{"compound": "K2NiF4-type La2NiO4", "system": "+1.8% shear, axes [100] and [001]", "method": "vdW-DF-cx", "remark": "not the ground state", "magnetic moment [μB/atom]": 0.12}
{"compound": "Zr4NO", "space_group": "I4_1md", "method": "MACE-MPA-0 (machine-learned potential)", "volume [Å³/atom]": 16.4}